First-principles data

The point defect N_i in SrNb8O14 (Pbam) was studied in DFT-PBEsol, where its volume that one added N atom takes up equals 5.4 Å³ and its change of the cell's net moment with one N atom added equals 0.00 μB.

Within DFT-r2SCAN, the point defect N_i in Zr6C3O2 (C2/m) is found to have a volume that one added N atom takes up of 0.6 Å³ and a change of the cell's net moment with one N atom added of 0.00 μB.

Within DFT-r2SCAN, interstitial N in ZnRuO4 (P2/c) is found to have a volume that one added N atom takes up of 16.6 Å³ and a change of the cell's net moment with one N atom added of 1 μB.

Within DFT-r2SCAN, the point defect N_i in cubic SrTaO3 is found to have a volume that one added N atom takes up of -2.8 Å³ and a change of the cell's net moment with one N atom added of 0.00 μB.